Calculated properties

1. Ca4NiO6 (R-3c, rhombohedral): r2SCAN+U in-plane (ab) electron effective mass 2.5 m₀, electron effective mass along c 3.1 m₀
2. sodium europium molybdate (I-4, tetragonal): r2SCAN in-plane (ab) electron effective mass 31 m₀